First-principles data

Within G0W0 from r2SCAN (with r2SCAN's spin-orbit coupling added), barium yttrium tantalate (Ba2YTaO6) (I4/m) is found to have a theoretical spin-orbit-corrected G0W0 minimum direct gap of 5.56 eV and a theoretical ΔE_g (direct minus fundamental, SOC-corrected G0W0) of 0.04 eV.